Fe2Al (I4/mmm, no. 139)
functional: PET-OMat-S (machine-learned potential)
V/N: 12.1 Å3/atom